DFT results

## Co3FeSc2(10-10) slab (space group P63/mmc), 8.4 Å film
DFT-PBEsol results
work function: 3.44 eV

## PtSbSe(11-20) slab (space group P3m1), 7.8 Å film
DFT-HSE06 results
work function: 4.63 eV

## Ba2Ca2SbBiS (space group I4mm), (100) surface, 13.0 Å film
rev-vdW-DF2 results
work function: 2.97 eV

## ScHfNi, (001) film, about 8 Å thick (on the ordered crystal's own axes), with Lu for the outermost Sc
DFT-HSE06 results
work function: 2.88 eV

## Ru3Ti5(110) slab (space group P4/mmm), 8.6 Å film
r2SCAN+SOC results
work function: 4.35 eV

## Ge2HfTi2(100) slab (space group P4/mbm), 10.4 Å film
optPBE-vdW results
work function: 4.12 eV

## BMg2Pd2Pt4, (101) slab, about 9 Å thick ({111} on the underlying cubic axes), with Ag for the outermost Mg
DFT-r2SCAN results
work function: 5.11 eV

## CoCu2Ru(110) slab (space group P4/mmm), 7.1 Å film
DFT-HSE06 results
remark: doubtful
work function: 4.32 eV

## GaV2, (110) slab, about 11 Å thick, with Ge for the outermost Ga
DFT-PBEsol results
work function: 4.56 eV

## CoPt(101) slab (space group P4/nmm), 10.0 Å film
DFT-r2SCAN results
work function: 4.89 eV

## CoGe2La(001) slab (space group Cmcm), 6.3 Å film
DFT-r2SCAN results
work function: 3.86 eV

## CoGeNi, (10-10) slab, about 11 Å thick (on the ordered crystal's own axes), with Pt for the outermost Co
DFT-PBEsol results
work function: 5.18 eV

## NbPdSi (space group Pnma), (110) surface, 9.7 Å film
TM results
work function: 4.21 eV

## GeSSe, As_Se in a sheet, 12.5% As
DFT (LDA) results
remark: doubtful
work function: 4.41 eV

## BaPtSiSr, (11-20) slab, about 11 Å thick (on the ordered crystal's own axes)
DFT-HSE06 results
work function: 2.63 eV

## AlIn2N3(10-10) slab (space group P-3m1), 8.2 Å film
r2SCAN+D3(BJ) results
work function: 5.10 eV